Calculated properties

Ba2MgZnN (P4/mmm) by DFT (PBEsol) → electronic density of states near the Fermi level (within about 0.4 eV) 0.643 states/eV per atom
PdRu (P-6m2), 1 + 1 superlattice by N12 → electronic density of states near the Fermi level (within about 0.4 eV) 1.455 states/eV per atom
Mg4ZnSiAl4 (Pmma), m/n superlattice, m = 2, n = 2 by DFT (PBEsol) → electronic density of states near the Fermi level (within about 0.4 eV) 0.383 states/eV per atom
ZrSe2 (R3m) by optB88-vdW → electronic density of states near the Fermi level (within about 0.4 eV) 0.534 states/eV per atom, Voigt–Reuss–Hill shear modulus 17.11 GPa, aggregate Young's modulus Y (VRH) 44.35 GPa, elastic constant C11 115.0 GPa, elastic constant C12 43.62 GPa, elastic constant C13 10.14 GPa
AgAuCu2Co2Sn2 (Pmmm), 2 + 2 superlattice by DFT-LDA → electronic density of states near the Fermi level (within about 0.4 eV) 0.792 states/eV per atom, DOS spin polarization near E_F -21.36 %, largest local spin magnetic moment μ_spin 0.593 Bohr magnetons
CuAl (Pm-3m) by HSE06 hybrid DFT → electronic density of states near the Fermi level (within about 0.4 eV) 0.272 states/eV per atom
CuRuAl2 (P4/mmm), m/n superlattice, m = 1, n = 1 by rSCAN → electronic density of states near the Fermi level (within about 0.4 eV) 0.274 states/eV per atom
HfCuGa (P6_3/mmc) by r2SCAN+SOC → electronic density of states near the Fermi level (within about 0.4 eV) 0.577 states/eV per atom
TaIr2Co (Ama2) by DFT (PBEsol) → electronic density of states near the Fermi level (within about 0.4 eV) 0.665 states/eV per atom
SrAuSn2 (Cmcm) by WC → electronic density of states near the Fermi level (within about 0.4 eV) 0.346 states/eV per atom
Cr3Si-type V3Pt by revTPSS → electronic density of states near the Fermi level (within about 0.4 eV) 1.226 states/eV per atom
YGaGe (P2/m), m/n superlattice, m = 1, n = 1 by DFT (PBEsol) → electronic density of states near the Fermi level (within about 0.4 eV) 0.385 states/eV per atom